First-principles data

* BaCaAsF, film, in (101) orientation,, thickness t ≈ 8 Å (ordered-cell indices): DFT (LDA) valence band maximum below the vacuum level 3.65 eV
* KBaSb (#216), (110) face, 11.5 Å thick film: DFT-HSE06 valence band maximum below the vacuum level 3.31 eV
* InAl2NAs2, (11-20) film, about 8 Å thick (on the ordered crystal's own axes), with Sb for the outermost As: PBEsol+D3(BJ)-ATM+SOC valence band maximum below the vacuum level 5.11 eV
* Al2BP2As (#156), (11-20) face, 7.4 Å thick film: DFT-r2SCAN valence band maximum below the vacuum level 5.55 eV
* ordered Ba0.5Sr0.5ZnSi0.5Sn0.5 (#156), (11-20) face, 4.4 Å thick film: DFT-PBEsol valence band maximum below the vacuum level 3.13 eV
* TlCuZrSe3 (#63), (110) face, 11.0 Å thick film: DFT-r2SCAN valence band maximum below the vacuum level 5.20 eV
* BaBi2O6 (#162), (11-20) face, 5.6 Å thick film: N12-SX valence band maximum below the vacuum level 8.23 eV
* CuGe2P3 (#9), (010) face, 11.3 Å thick film: HSEsol valence band maximum below the vacuum level 5.07 eV
* Pd2GeO6 (#12), freestanding sheet, thickness of 3 layers: r2SCAN+D3(BJ)-ATM valence band maximum below the vacuum level 8.21 eV
* ordered Cd0.8Hg0.2S0.8Te0.2 (#44), (100) face, 8.5 Å thick film: HSEsol valence band maximum below the vacuum level 5.79 eV
* InGa2As3 (#5), (100) face, 6.1 Å thick film: SG4 valence band maximum below the vacuum level 4.80 eV
* melilite-type Ba2CuGe2O7, (100) face, 4.2 Å thick film: PBEsol+U valence band maximum below the vacuum level 4.66 eV